Relaxed structures from a DFT study of interstitial O near the interface of Al2O3 on As-terminated In0.5Ga0.5As(001)

They can include metastable forms and reference structures, such as a clean host or a free molecule. Learned potentials proposed many of the starting structures, and made any amorphous part.

A periodic cell (Al58As56Ga24H4In24O82), relaxed in r2SCAN:
248
Lattice="11.849 0 0 0 11.7451 0 -0.5169 -0.4714 31.2563" pbc="T T T"
As 7.97 2.088 0.197
As 4.169 4.756 0.241
As 0.881 0.71 0.265
As 8.102 7.803 0.287
As 10.629 4.875 0.409
H 5.265 5.793 0.434
As 0.652 6.54 0.367
As 9.617 9.749 0.632
As 3.451 9.367 0.688
In 11.796 2.794 1.548
In 5.789 8.76 1.575
Ga 2.634 11.491 1.634
Ga 8.532 0.042 1.725
In 5.748 2.974 1.652
Ga 2.58 5.787 1.84
In 11.742 8.613 1.816
Ga 9.03 5.973 1.884
As 4.122 1.347 3.003
As 10.084 1.424 3.109
As 7.398 4.441 3.118
As 4.176 7.213 3.18
As 7.264 10.219 3.212
As 1.425 4.164 3.271
As 1.385 10.144 3.321
As 10.16 7.36 3.502
In 5.666 -0.037 4.627
Ga 2.863 2.777 4.641
Ga 8.704 2.865 4.573
In 5.717 5.745 4.676
In 11.728 5.69 4.74
Ga 2.821 8.665 4.67
In 11.591 11.662 4.655
Ga 8.666 8.8 4.755
As 1.438 1.348 6.108
As 7.342 1.389 6.083
As 10.046 4.274 6.149
As 7.303 7.259 6.148
As 4.147 10.186 6.136
As 4.179 4.233 6.165
As 1.471 7.205 6.165
As 10.058 10.216 6.201
Ga 8.7 -0.054 7.588
In 5.783 2.802 7.628
In 11.715 2.845 7.583
Ga 2.816 5.731 7.592
Ga 8.696 5.79 7.578
In 5.745 8.738 7.628
In 11.688 8.687 7.591
Ga 2.773 11.627 7.585
As 10.116 1.361 9.039
As 4.15 1.331 9.075
As 1.431 4.335 9.102
As 7.358 4.32 9.072
As 4.154 7.208 9.059
As 10.074 7.235 9.079
As 1.435 10.158 9.074
As 7.378 10.205 9.084
In -0.148 -0.101 10.524
Ga 2.804 2.83 10.506
Ga 8.771 2.845 10.454
In 5.738 5.767 10.543
Ga 2.787 8.655 10.506
Ga 8.736 8.726 10.546
In 5.766 -0.111 10.551
In 11.663 5.799 10.586
As 7.387 1.44 11.931
As 1.441 1.389 11.991
As 10.121 4.208 12.006
As 4.149 4.271 12.019
As 7.356 7.233 11.992
As 4.237 10.03 11.954
As 10.115 10.222 12.044
As 1.379 7.322 12.082
Ga 2.966 -0.091 13.227
Ga 8.703 -0.009 13.408
Ga 2.684 5.692 13.416
Ga 8.743 5.726 13.353
In 5.899 2.923 13.473
In -0.155 2.779 13.573
In 5.795 8.627 13.579
In -0.172 8.835 13.644
As 4.372 1.226 14.686
As 4.067 7.045 14.88
As 10.058 7.11 14.862
As 7.464 10.233 14.873
As 7.429 4.421 15.021
As 1.744 10.472 15.016
As 9.988 1.401 15.058
As 1.4 4.271 15.056
Ga 2.754 2.415 16.071
Ga 8.759 8.652 16.272
Ga 3 8.77 16.262
In 5.758 -0.227 16.412
In 5.609 5.648 16.486
In 11.566 5.743 16.538
Ga 8.672 2.937 16.554
In 11.205 -0.247 16.685
As 1.851 0.293 17.039
As 6.624 7.877 17.513
As 0.812 7.967 17.466
As 4.436 3.443 17.576
As 4.751 9.497 17.826
H 8.427 0.362 17.882
As 7.323 1.404 17.908
As 10.582 9.296 17.925
As 10.046 4.478 18.3
H 1.13 7.738 18.928
Al 3.02 3.926 19.385
Al 4.699 1.851 19.626
O 9.666 -0.288 19.69
O 4.778 0.174 19.794
O 0.112 1.894 19.826
O 1.433 4.589 19.784
O 6.903 5.891 19.848
Al 6.937 7.816 19.947
O 2.955 2.207 19.965
Al -0.11 3.687 19.967
Al 8.667 5.699 20.007
O 6.984 9.593 20.161
Al 10.493 1.027 20.394
O 3.855 5.17 20.4
O 8.782 7.479 20.432
O 9.227 2.315 20.502
Al 8.387 10.639 20.484
Al 1.6 1.17 20.649
Al 7.502 1.792 20.59
O 5.945 2.702 20.635
Al 5.713 10.803 20.666
Al 5.461 5.744 20.868
O 7.205 0.106 21.043
O 1.049 11.301 20.971
Al 2.167 5.768 21.075
O 5.442 7.521 21.105
O 2.605 7.474 21.396
O 8.813 4.88 21.586
O 11.266 3.689 21.723
O 0.43 6.195 21.75
Al 9.769 8.23 21.785
O -0.344 8.716 21.832
O 9.177 9.923 21.893
Al 4.078 8.331 22.018
O 4.687 10.087 21.984
Al 9.412 3.248 22.065
O 10.614 0.842 22.183
O 1.526 1.914 22.213
O 6.225 5.047 22.348
Al 0.604 10.255 22.258
O 7.692 2.449 22.431
Al 5.933 3.24 22.418
Al 1.045 7.724 22.436
O 2.235 4.768 22.506
O 4.274 2.724 22.718
Al 0.387 4.831 22.918
Al 7.909 5.743 22.891
Al 2.573 3.144 23.024
O 9.055 7.143 23.024
O 1.914 9.336 22.991
Al 9.809 11.163 23.007
Al -0.112 2.083 23.125
Al 4.751 10.995 23.597
O 5.874 0.741 23.73
O 10.073 2.881 23.732
O 4.037 7.712 23.722
O 11.34 10.628 23.694
O 0.869 3.405 23.932
O 8.468 0.007 23.953
Al 7.446 1.51 23.994
O 3.52 0.493 24.202
O 1.141 7.342 24.194
O 6.202 3.13 24.312
O 8.321 4.743 24.323
O 6.084 9.978 24.322
Al 4.601 1.946 24.439
O 11.272 5.359 24.441
O 6.949 6.733 24.435
O 0.397 1.198 24.617
Al 2.508 8.592 24.591
Al 8.676 7.558 24.742
O 8.916 9.247 24.69
O 3.108 3.169 24.845
Al 5.237 7.102 24.841
Al 9.943 4.251 24.904
O 3.725 9.942 24.87
Al 7.694 10.396 24.875
Al 6.626 4.74 25.044
Al -0.06 -0.332 25.212
O 4.921 5.403 25.273
Al 1.434 2.41 25.448
Al 0.592 6.239 25.492
Al 2.989 -0.313 25.73
O 7.913 1.655 25.784
Al 3.459 4.577 25.893
O 1.335 10.623 25.896
Al 5.299 9.83 25.966
O 2.231 5.778 26.052
O 9.525 6.878 26.067
O 4.944 1.937 26.271
O 5.271 8.071 26.334
O 10.501 0.209 26.376
O 2.19 8.339 26.359
O 2.408 1.212 26.469
O 9.802 3.492 26.487
O 7.059 10.273 26.537
Al 9.522 1.716 26.592
O 0.753 3.431 26.614
Al 6.56 2.387 26.683
O 6.784 4.166 26.704
O 4.392 11.043 26.917
O 0.176 6.714 27.228
O 11.106 9.303 27.264
Al 10.248 7.735 27.408
Al 1.11 9.504 27.358
O 3.516 3.812 27.518
Al 3.529 2.001 27.588
Al 2.139 6.933 27.558
Al 10.705 10.947 27.886
Al 5.177 7.617 28.07
Al 7.742 10.018 28.142
O 8.506 8.438 28.221
Al 1.044 3.565 28.278
Al 9.674 3.73 28.329
Al 6.737 4.864 28.316
O 3.835 6.49 28.253
O 9.415 1.93 28.384
O 6.934 2.039 28.353
O 0.53 11.118 28.386
O 6.582 6.614 28.456
O 9.086 11.139 28.557
O 1.789 8.443 28.708
Al 4.789 11.186 28.664
O 11.288 4.179 28.824
O 8.42 4.909 28.792
O 1.716 5.247 28.786
O 4.713 9.133 28.848
O 4.52 1.301 28.921
O 1.919 2.112 28.855
Al 3.617 4.855 29.009
O 10.21 6.823 28.961
O 6.609 11.133 28.987
Al 8.022 0.804 29.132
Al -0.092 5.903 29.07
Al 8.374 6.854 29.149
O 5.446 4.093 29.228
O 3.029 11.034 29.28
Al 1.593 0.417 29.421
Al 3.069 9.275 29.635
Al 5.736 2.35 29.652
H 9.467 9.51 30.445

A periodic cell (Al58As56Ga24H4In24O82), relaxed in r2SCAN:
248
Lattice="11.849 0 0 0 11.7451 0 -0.5169 -0.4714 31.2563" pbc="T T T"
As 0.922 0.742 0.242
As 7.939 2.06 0.232
As 4.151 4.738 0.237
As 8.13 7.762 0.275
As 10.707 4.921 0.434
H 5.261 5.769 0.374
As 0.732 6.582 0.52
As 9.62 9.725 0.638
As 3.483 9.385 0.654
In -0.009 2.804 1.552
In 5.818 8.759 1.554
Ga 2.676 11.513 1.604
Ga 8.545 0.039 1.743
In 5.755 2.989 1.688
Ga 2.663 5.773 1.928
Ga 9.037 5.996 1.882
In 11.722 8.68 1.898
As 4.139 1.355 3.006
As 10.112 1.439 3.094
As 7.426 4.464 3.113
As 4.226 7.247 3.197
As 7.279 10.22 3.206
As 1.45 4.162 3.296
As 1.434 10.193 3.317
As 10.174 7.347 3.525
In 5.695 -0.018 4.633
Ga 8.733 2.886 4.571
In 11.627 -0.048 4.661
Ga 2.893 2.784 4.664
In 5.764 5.777 4.693
Ga 2.851 8.703 4.681
In 11.763 5.702 4.772
Ga 8.689 8.82 4.763
As 1.465 1.372 6.114
As 7.361 1.427 6.071
As 4.17 10.225 6.141
As 4.208 4.266 6.154
As 10.062 4.294 6.151
As 1.495 7.248 6.161
As 7.328 7.299 6.155
As 10.078 10.254 6.189
Ga 2.803 -0.074 7.606
Ga 8.717 -0.012 7.587
In 5.81 2.847 7.634
In -0.113 2.864 7.585
Ga 2.843 5.772 7.588
Ga 8.719 5.829 7.583
In 11.709 8.734 7.595
In 5.771 8.783 7.636
As 10.123 1.408 9.035
As 4.178 7.255 9.043
As 4.178 1.391 9.083
As 1.451 4.363 9.067
As 7.373 4.375 9.072
As 10.083 7.288 9.063
As 1.447 10.216 9.068
As 7.387 10.265 9.078
In -0.152 -0.054 10.53
Ga 2.825 2.899 10.515
Ga 8.792 2.91 10.462
In 11.669 5.813 10.536
Ga 2.813 8.715 10.487
Ga 8.748 8.792 10.544
In 5.794 -0.042 10.573
In 5.758 5.832 10.552
As 7.441 1.495 11.94
As 4.231 10.117 11.941
As 1.427 1.467 11.964
As 10.108 4.307 12.01
As 4.165 4.357 12.03
As 1.389 7.331 11.967
As 7.361 7.315 11.993
As 10.129 10.25 12.041
Ga 2.863 -0.073 13.232
Ga 8.778 0.065 13.437
Ga 2.706 5.841 13.403
Ga 8.718 5.812 13.396
In -0.147 2.879 13.549
In 5.934 2.992 13.452
In 5.807 8.74 13.569
In -0.124 8.792 13.553
As 4.319 1.325 14.593
As 4.046 7.243 14.893
As 10.036 7.227 14.887
As 1.529 10.412 14.856
As 7.461 10.353 14.881
As 1.401 4.423 14.993
As 7.355 4.551 15.044
As 10.095 1.463 15.079
Ga 2.95 2.766 16.009
In 5.671 -0.09 16.334
Ga 2.902 8.944 16.284
Ga 8.823 8.863 16.318
Ga 8.689 3.028 16.453
In 11.567 5.848 16.518
In -0.176 -0.092 16.569
In 5.485 5.807 16.553
As 2.193 0.833 17.311
As 6.62 8.023 17.523
As 0.807 8.06 17.496
As 4.547 3.608 17.646
H 8.434 0.429 17.742
As 7.316 1.462 17.755
As 10.695 9.56 17.926
As 4.755 9.698 17.868
As 10.009 4.501 18.241
O 2.203 1.882 18.878
H 1.142 7.805 18.951
Al 2.874 3.598 19.358
O 1.373 4.481 19.789
O 6.852 5.816 19.806
O 9.499 11.427 19.775
Al -0.221 3.641 19.889
Al 6.87 7.761 19.929
O -0.092 1.842 20.03
Al 8.609 5.649 19.982
Al 7.376 1.714 20.204
O 6.869 9.519 20.265
O 4.361 0.299 20.421
Al 1.549 1.15 20.356
O 8.741 7.421 20.408
Al 10.303 0.964 20.54
O 9.065 2.275 20.534
O 3.795 4.954 20.54
Al 8.228 10.603 20.566
Al 5.497 10.733 20.567
O 5.994 2.729 20.769
Al 5.422 5.612 20.84
O 6.998 0.113 20.887
Al 4.439 1.858 21.026
Al 2.151 5.669 21.027
O 2.696 2.429 21.085
O 5.394 7.393 21.063
O 1.135 -0.227 21.288
O 2.619 7.378 21.395
O 11.103 3.774 21.62
O 8.709 4.896 21.611
O 0.361 6.283 21.567
Al 9.809 8.182 21.67
O -0.332 8.801 21.846
O 9.093 9.81 21.9
Al 9.296 3.259 22.036
Al 4.106 8.208 22.01
O 4.68 9.936 22.012
O 10.458 0.675 22.316
O 6.217 5.074 22.411
Al 1.066 7.733 22.361
Al 0.632 10.297 22.381
Al 6.17 3.289 22.529
O 1.96 4.707 22.568
Al 0.162 4.916 22.637
O 7.759 2.469 22.652
O 4.453 2.617 22.687
Al 2.678 3.137 22.833
Al 7.889 5.845 22.927
O 9.251 7.104 22.998
O 1.923 9.288 23.009
Al 9.71 10.777 23.245
Al 11.347 1.787 23.399
O 1.174 2.367 23.4
Al 4.765 10.887 23.58
O 10.037 2.938 23.71
O 4.073 7.63 23.725
O 5.876 0.658 23.801
O 11.397 10.656 23.828
O 8.441 -0.046 24.02
O 3.51 0.444 24.126
Al 7.451 1.423 24.053
O 1.204 7.212 24.083
O 7.062 6.998 24.244
O 11.413 5.1 24.324
O 6.166 3.071 24.395
O 8.291 4.811 24.394
O 6.104 9.909 24.37
Al 4.622 1.867 24.478
O 9.033 9.373 24.548
Al 8.782 7.649 24.639
Al 2.552 8.477 24.559
O 3.175 3.226 24.688
Al 5.365 7.112 24.794
Al 9.927 4.249 24.922
O 3.732 9.889 24.853
Al 7.678 10.379 24.966
O -0.127 1.337 25.09
Al 6.68 4.58 25.153
Al 1.466 2.325 25.27
O 5.1 5.404 25.286
Al 0.8 5.998 25.323
Al -0.173 -0.373 25.423
Al 2.991 -0.371 25.678
O 7.899 1.586 25.838
Al 3.586 4.548 25.841
O 1.325 10.67 25.947
O 2.457 5.829 25.955
O 9.545 6.885 25.97
Al 5.288 9.77 25.995
O 2.425 1.224 26.308
O 4.92 1.907 26.297
O 0.924 3.627 26.283
O 5.3 8.013 26.329
O 2.203 8.362 26.323
O 10.267 -0.077 26.498
O 9.831 3.402 26.466
Al 9.54 1.591 26.603
O 7.073 10.186 26.602
Al 6.549 2.274 26.766
O 6.819 4.04 26.795
O 0.278 6.627 26.903
O 4.39 11.04 26.878
Al 10.575 7.46 27.248
O 11.127 9.161 27.275
Al 1.116 9.479 27.35
O 3.485 3.789 27.482
Al 2.115 6.907 27.486
Al 3.472 1.969 27.558
Al 1.067 3.598 28.017
Al 10.589 10.725 28.007
Al 5.184 7.547 28.064
Al 9.665 3.641 28.306
O 3.81 6.457 28.261
Al 7.656 9.954 28.268
O 9.374 1.859 28.377
O 6.883 1.953 28.433
Al 6.739 4.78 28.393
O 8.378 8.401 28.375
O 0.426 11.051 28.393
O 6.568 6.516 28.465
O 1.824 2.067 28.634
Al 4.725 11.153 28.646
O 11.318 4.032 28.725
O 1.65 5.224 28.734
O 1.754 8.373 28.671
O 9.019 11.041 28.742
O 8.447 4.843 28.807
O 10.321 6.692 28.849
O 4.68 9.091 28.788
O 4.428 1.268 28.921
Al 3.589 4.829 29
O 6.517 11.109 29.024
Al 8.425 6.805 29.117
Al 7.989 0.746 29.208
O 5.4 4.022 29.238
O 2.939 10.972 29.164
Al 1.519 0.392 29.348
Al -0.131 5.657 29.41
Al 3.035 9.216 29.586
Al 5.656 2.279 29.703
H 9.535 9.431 30.465

A periodic cell (Al58As56Ga24H4In24O82), relaxed in r2SCAN:
248
Lattice="11.849 0 0 0 11.7451 0 -0.5169 -0.4714 31.2563" pbc="T T T"
As 7.962 2.073 0.187
As 4.168 4.764 0.241
As 0.866 0.706 0.253
As 8.104 7.789 0.272
H 5.268 5.803 0.392
As 10.647 4.92 0.475
As 0.684 6.567 0.529
As 9.601 9.75 0.62
As 3.432 9.364 0.675
In 11.806 2.797 1.547
In 5.787 8.773 1.547
Ga 2.637 11.505 1.612
Ga 8.526 0.054 1.725
In 5.756 2.989 1.654
Ga 2.639 5.782 1.912
Ga 9.007 6.016 1.91
In 11.707 8.69 1.874
As 4.117 1.369 2.993
As 10.08 1.446 3.104
As 7.395 4.467 3.122
As 4.198 7.254 3.201
As 7.25 10.237 3.199
As 1.427 4.166 3.286
As 1.4 10.195 3.335
As 10.148 7.388 3.53
In 5.665 -0.006 4.621
Ga 8.706 2.897 4.573
In 11.595 -0.036 4.665
Ga 2.869 2.794 4.655
In 11.734 5.716 4.746
In 5.729 5.78 4.693
Ga 2.825 8.705 4.684
Ga 8.653 8.844 4.763
As 1.431 1.395 6.122
As 7.332 1.433 6.074
As 10.039 4.315 6.15
As 4.143 10.237 6.143
As 4.172 4.277 6.162
As 1.464 7.249 6.163
As 7.295 7.31 6.158
As 10.047 10.267 6.196
Ga 2.768 -0.063 7.596
Ga 8.692 0.001 7.586
In 5.78 2.855 7.625
In 11.711 2.901 7.595
Ga 2.811 5.782 7.593
Ga 8.692 5.843 7.579
In 11.679 8.74 7.584
In 5.74 8.794 7.64
As 10.099 1.422 9.036
As 4.137 1.406 9.074
As 1.42 4.402 9.105
As 7.343 4.384 9.066
As 4.14 7.268 9.056
As 10.06 7.301 9.07
As 1.416 10.221 9.065
As 7.367 10.274 9.085
Ga 8.756 2.914 10.45
In -0.166 -0.038 10.522
In 5.756 -0.027 10.546
Ga 2.797 2.911 10.518
In 5.728 5.834 10.545
Ga 2.769 8.724 10.494
Ga 8.726 8.795 10.545
In 11.648 5.872 10.581
As 7.368 1.524 11.93
As 4.218 10.111 11.925
As 1.42 1.462 11.977
As 10.097 4.292 11.991
As 4.134 4.365 12.035
As 7.344 7.309 11.985
As 10.097 10.294 12.048
As 1.347 7.417 12.064
Ga 2.945 -0.02 13.205
Ga 8.683 0.072 13.404
Ga 2.661 5.819 13.411
Ga 8.726 5.805 13.358
In -0.173 2.867 13.546
In 5.903 3.026 13.486
In 5.787 8.733 13.55
In -0.186 8.921 13.661
As 4.339 1.32 14.641
As 4.025 7.229 14.851
As 10.03 7.201 14.875
As 7.436 10.325 14.874
As 9.974 1.49 15.03
As 1.37 4.379 15.005
As 7.387 4.566 15.034
As 1.74 10.584 15.037
Ga 2.785 2.592 16.039
Ga 8.728 8.749 16.289
Ga 2.973 8.894 16.325
In 5.69 -0.133 16.374
Ga 8.649 3.039 16.509
In 5.459 5.766 16.464
In 11.558 5.817 16.521
In 11.221 -0.145 16.655
As 1.852 0.466 17.021
As 4.534 3.528 17.469
As 6.587 7.948 17.522
As 0.797 8.039 17.471
H 8.44 0.437 17.735
As 7.306 1.451 17.818
As 10.585 9.401 17.915
As 4.766 9.63 17.89
As 10.078 4.48 18.271
H 1.103 7.807 18.935
Al 3.076 3.865 19.256
O 1.473 4.543 19.691
O 9.606 11.442 19.666
O 0.075 1.85 19.785
O 6.946 5.818 19.791
Al -0.076 3.657 19.915
Al 6.952 7.748 19.936
O 2.89 2.228 20.004
Al 8.703 5.642 19.997
O 6.974 9.518 20.216
Al 7.463 1.72 20.319
O 4.53 0.197 20.41
Al 10.445 1.006 20.358
O 3.897 5.064 20.363
O 8.792 7.421 20.435
O 9.168 2.283 20.472
Al 8.359 10.591 20.471
Al 1.535 1.095 20.593
O 6.008 2.701 20.696
Al 5.666 10.707 20.696
Al 4.437 1.827 20.781
Al 5.506 5.635 20.802
O 7.167 0.081 20.945
O 0.963 11.234 20.922
Al 2.208 5.675 21.005
O 5.469 7.405 21.072
O 2.647 7.382 21.365
O 8.841 4.822 21.582
O 11.289 3.612 21.679
O 0.464 6.118 21.677
Al 9.761 8.176 21.79
O -0.345 8.634 21.819
O 9.181 9.881 21.875
Al 4.131 8.194 22.009
O 4.748 9.903 22.044
Al 9.395 3.165 22.059
O 10.576 0.827 22.153
O 1.526 1.789 22.199
Al 0.598 10.177 22.226
O 6.259 5.012 22.33
O 2.253 4.665 22.432
Al 1.078 7.648 22.368
O 4.274 2.565 22.465
Al 6.073 3.218 22.467
O 7.748 2.417 22.552
Al 0.397 4.76 22.846
Al 7.931 5.681 22.879
Al 2.556 3.052 22.979
O 9.044 7.092 23.037
O 1.917 9.275 22.954
Al 9.824 11.128 22.961
Al -0.118 2.029 23.1
Al 4.768 10.897 23.59
O 5.889 0.695 23.724
O 10.118 2.846 23.72
O 4.054 7.627 23.723
O 11.342 10.585 23.655
O 0.908 3.34 23.894
O 8.498 -0.105 23.971
Al 7.496 1.374 23.983
O 1.209 7.246 24.109
O 3.547 0.432 24.177
O 6.053 3.144 24.296
O 8.308 4.669 24.315
O 11.283 5.298 24.361
O 6.114 9.934 24.353
Al 4.631 1.858 24.487
O 6.946 6.66 24.471
Al 2.532 8.52 24.547
O 0.371 1.149 24.604
O 3.186 3.104 24.744
Al 8.666 7.454 24.778
O 8.939 9.134 24.755
Al 9.951 4.213 24.884
Al 5.239 7.054 24.87
O 3.738 9.883 24.852
Al 7.731 10.292 24.92
Al 6.619 4.711 25.057
Al -0.074 11.354 25.189
O 4.926 5.369 25.322
Al 1.43 2.348 25.411
Al 0.64 6.155 25.382
Al 2.99 -0.377 25.706
O 7.903 1.616 25.754
Al 3.475 4.504 25.868
O 1.33 10.583 25.872
O 2.248 5.697 26.01
Al 5.311 9.783 25.983
O 9.482 6.724 26.097
O 4.948 1.878 26.294
O 5.274 8.03 26.35
O 2.216 8.294 26.315
O 10.476 0.132 26.352
O 2.422 1.175 26.416
O 9.818 3.431 26.463
Al 9.521 1.654 26.567
O 0.76 3.392 26.565
O 7.066 10.22 26.569
Al 6.564 2.33 26.693
O 6.797 4.101 26.704
O 4.384 10.996 26.91
O 0.195 6.719 27.015
O 11.098 9.219 27.225
Al 10.419 7.548 27.332
Al 1.1 9.436 27.309
O 3.473 3.752 27.507
Al 2.074 6.871 27.509
Al 3.5 1.938 27.601
Al 10.675 10.848 27.858
Al 5.151 7.553 28.077
Al 1.03 3.516 28.233
O 3.79 6.435 28.238
Al 7.729 9.942 28.181
Al 9.664 3.668 28.292
Al 6.73 4.808 28.319
O 8.478 8.377 28.281
O 9.389 1.873 28.352
O 6.92 1.97 28.355
O 0.495 11.055 28.361
O 6.557 6.547 28.465
O 9.075 11.079 28.56
O 1.754 8.382 28.668
Al 4.769 11.122 28.668
O 1.897 2.046 28.806
O 8.424 4.854 28.785
O 1.639 5.207 28.793
O 4.682 9.077 28.846
O 4.497 1.24 28.93
O 11.274 4.049 28.863
O 10.287 6.723 28.936
Al 3.595 4.811 28.995
O 6.59 11.074 29.007
Al 8.011 0.741 29.128
Al 8.406 6.798 29.119
O 5.422 4.027 29.206
O 2.991 10.977 29.245
Al 1.553 0.355 29.392
Al -0.133 5.716 29.388
Al 5.719 2.288 29.649
Al 3.024 9.217 29.605
H 9.489 9.487 30.441

A periodic cell (Al58As56Ga24H4In24O82), relaxed in r2SCAN:
248
Lattice="11.849 0 0 0 11.7451 0 -0.5169 -0.4714 31.2563" pbc="T T T"
As 7.977 2.082 0.199
As 4.18 4.762 0.237
As 0.87 0.722 0.26
As 8.105 7.815 0.282
As 10.64 4.902 0.407
H 5.276 5.803 0.402
As 0.671 6.558 0.358
As 9.621 9.761 0.628
As 3.441 9.383 0.7
In 11.798 2.818 1.543
In 5.787 8.778 1.575
Ga 2.632 11.519 1.63
Ga 8.538 0.057 1.732
In 5.755 2.998 1.662
Ga 2.593 5.809 1.836
In 11.755 8.638 1.806
Ga 9.038 6.001 1.883
As 4.118 1.379 2.999
As 10.087 1.454 3.106
As 7.406 4.475 3.114
As 4.178 7.241 3.18
As 7.258 10.248 3.207
As 1.425 4.196 3.263
As 1.384 10.178 3.319
As 10.167 7.396 3.495
In 5.665 0.002 4.625
Ga 2.864 2.819 4.639
Ga 8.71 2.904 4.572
In 11.596 -0.041 4.656
In 11.733 5.727 4.737
In 5.725 5.783 4.675
Ga 2.823 8.705 4.669
Ga 8.67 8.841 4.747
As 1.432 1.403 6.105
As 7.335 1.441 6.075
As 10.043 4.323 6.146
As 7.299 7.313 6.14
As 4.139 10.238 6.136
As 4.173 4.285 6.158
As 1.466 7.255 6.159
As 10.049 10.268 6.193
Ga 2.768 -0.054 7.585
Ga 8.694 0.004 7.582
In 5.779 2.862 7.621
In 11.713 2.904 7.587
Ga 2.813 5.79 7.59
Ga 8.691 5.849 7.572
In 11.683 8.745 7.582
In 5.745 8.798 7.628
As 10.101 1.427 9.033
As 4.137 1.412 9.071
As 1.422 4.407 9.101
As 7.343 4.39 9.064
As 4.144 7.276 9.053
As 10.06 7.306 9.067
As 1.418 10.23 9.062
As 7.366 10.278 9.082
Ga 8.757 2.92 10.447
In -0.164 -0.031 10.521
In 5.756 -0.021 10.542
Ga 2.799 2.917 10.516
In 5.729 5.841 10.544
Ga 2.773 8.734 10.491
Ga 8.727 8.8 10.543
In 11.649 5.877 10.576
As 7.369 1.53 11.929
As 4.219 10.121 11.927
As 1.422 1.469 11.978
As 10.097 4.299 11.991
As 4.135 4.372 12.036
As 7.345 7.315 11.986
As 10.098 10.3 12.048
As 1.349 7.423 12.062
Ga 2.947 -0.01 13.21
Ga 8.684 0.078 13.404
Ga 2.662 5.827 13.413
Ga 8.727 5.811 13.36
In -0.172 2.875 13.546
In 5.906 3.033 13.486
In 5.788 8.741 13.55
In -0.185 8.925 13.659
As 4.34 1.331 14.648
As 4.026 7.238 14.856
As 10.031 7.206 14.881
As 7.437 10.33 14.878
As 9.976 1.497 15.031
As 1.371 4.387 15.009
As 7.387 4.572 15.039
As 1.742 10.593 15.043
Ga 2.786 2.602 16.047
Ga 8.729 8.756 16.295
Ga 2.973 8.902 16.332
In 5.689 -0.128 16.376
Ga 8.654 3.047 16.512
In 5.46 5.775 16.468
In 11.558 5.823 16.529
In 11.224 -0.138 16.655
As 1.853 0.476 17.03
As 4.526 3.545 17.485
As 0.797 8.047 17.478
As 6.588 7.955 17.535
H 8.44 0.441 17.738
As 7.308 1.457 17.818
As 10.586 9.411 17.921
As 4.768 9.638 17.9
As 10.082 4.485 18.287
H 1.103 7.818 18.942
Al 3.072 3.882 19.276
O 9.604 -0.297 19.681
O 1.469 4.556 19.727
O 0.078 1.857 19.805
O 6.942 5.825 19.812
Al -0.077 3.664 19.945
O 2.893 2.239 20.015
Al 8.701 5.646 20.007
Al 6.947 7.752 19.95
O 6.97 9.52 20.235
Al 7.467 1.723 20.314
O 4.523 0.203 20.426
Al 10.447 1.011 20.371
O 3.892 5.072 20.391
O 8.791 7.426 20.442
O 9.17 2.288 20.487
Al 8.355 10.597 20.483
Al 1.542 1.1 20.606
O 6.016 2.705 20.706
Al 5.658 10.71 20.705
Al 4.44 1.836 20.788
Al 5.503 5.642 20.825
O 7.161 0.088 20.948
O 0.975 11.238 20.94
Al 2.202 5.681 21.042
O 5.461 7.41 21.093
O 2.631 7.386 21.402
O 8.845 4.824 21.593
O 11.294 3.615 21.712
O 0.456 6.117 21.731
Al 9.764 8.183 21.792
O -0.344 8.637 21.833
O 9.182 9.886 21.886
Al 4.12 8.198 22.031
Al 9.401 3.167 22.077
O 4.738 9.907 22.056
O 10.583 0.831 22.166
O 1.535 1.797 22.21
Al 0.602 10.178 22.239
O 6.264 5.016 22.349
Al 1.061 7.647 22.42
O 4.282 2.568 22.476
Al 6.081 3.219 22.477
O 2.262 4.678 22.473
O 7.756 2.426 22.571
Al 0.405 4.764 22.902
Al 7.938 5.684 22.888
Al 2.565 3.056 22.993
O 9.051 7.096 23.039
O 1.908 9.272 22.986
Al 9.829 11.132 22.972
Al -0.109 2.031 23.113
Al 4.767 10.898 23.6
O 5.898 0.694 23.736
O 10.122 2.845 23.742
O 4.04 7.63 23.747
O 11.344 10.587 23.67
O 0.916 3.334 23.916
O 8.501 -0.099 23.978
Al 7.503 1.383 23.999
O 3.555 0.43 24.191
O 1.156 7.269 24.18
O 6.061 3.144 24.307
O 8.315 4.681 24.332
O 11.296 5.289 24.429
O 6.11 9.929 24.359
Al 4.642 1.857 24.499
O 6.954 6.673 24.485
O 0.393 1.143 24.612
Al 2.516 8.525 24.578
O 3.198 3.103 24.757
Al 8.681 7.464 24.773
O 8.939 9.146 24.765
Al 9.951 4.207 24.908
Al 5.244 7.065 24.88
O 3.736 9.88 24.876
Al 7.728 10.301 24.916
Al 6.617 4.717 25.061
Al -0.062 11.354 25.201
O 4.923 5.378 25.32
Al 1.446 2.343 25.426
Al 0.605 6.176 25.484
Al 2.998 -0.376 25.725
O 7.921 1.623 25.769
Al 3.471 4.514 25.872
O 1.339 10.579 25.893
O 2.243 5.715 26.039
Al 5.315 9.79 25.993
O 9.548 6.766 26.079
O 4.973 1.859 26.3
O 2.187 8.282 26.345
O 10.501 0.152 26.372
O 2.439 1.174 26.433
O 5.283 8.039 26.363
O 9.821 3.441 26.489
Al 9.536 1.668 26.592
O 0.797 3.39 26.585
O 7.071 10.238 26.568
Al 6.58 2.336 26.704
O 6.797 4.11 26.707
O 4.39 10.995 26.929
O 0.192 6.656 27.222
O 11.113 9.244 27.255
Al 10.261 7.669 27.401
Al 1.115 9.448 27.351
O 3.528 3.751 27.497
Al 2.148 6.878 27.548
Al 3.531 1.941 27.604
Al 10.709 10.887 27.883
Al 5.182 7.572 28.094
O 3.843 6.441 28.249
O 8.52 8.383 28.213
Al 7.753 9.965 28.169
Al 1.06 3.517 28.257
Al 9.684 3.683 28.33
Al 6.746 4.818 28.319
O 9.427 1.881 28.382
O 6.95 1.981 28.365
O 0.532 11.063 28.383
O 6.589 6.566 28.469
O 9.098 11.09 28.568
O 1.8 8.393 28.698
Al 4.795 11.135 28.682
O 1.931 2.053 28.825
O 11.305 4.124 28.812
O 8.428 4.859 28.794
O 1.73 5.188 28.775
O 4.53 1.251 28.936
O 4.714 9.089 28.867
Al 3.628 4.803 28.995
O 10.223 6.769 28.957
O 6.618 11.079 29.013
Al -0.078 5.851 29.073
Al 8.039 0.756 29.152
O 5.449 4.038 29.216
Al 8.389 6.808 29.157
O 3.025 10.992 29.275
Al 1.587 0.368 29.421
Al 3.062 9.234 29.64
Al 5.748 2.301 29.662
H 9.467 9.524 30.441
